GaN(0001):H, neutral In atom on Ga's site, H-covered to 0.75 monolayer, 1.05 nm² periodic surface cell; ωB97M-V//r²SCAN+rVV10 (remark: r2SCAN+rVV10 missed its lab check); segregation energy from the fifth atomic layer to the top atomic layer (a covered site) (negative if favourable): -0.45 eV; segregation energy from the fifth atomic layer to the top atomic layer (a threefold site) (negative if favourable): -0.15 eV; E_seg (atomic layer 5 → 3, negative if favorable): 0.01 eV
GaN(0001):H, neutral Al atom on Ga's site, H-covered to 0.75 monolayer, 1.05 nm² periodic surface cell; ωB97M-V//r²SCAN+rVV10 (remark: r2SCAN+rVV10 missed its lab check); segregation energy from the fifth atomic layer to the top atomic layer (a covered site) (negative if favourable): 0.59 eV; segregation energy from the fifth atomic layer to the top atomic layer (a threefold site) (negative if favourable): 0.31 eV; E_seg (atomic layer 5 → 3, negative if favorable): 0.00 eV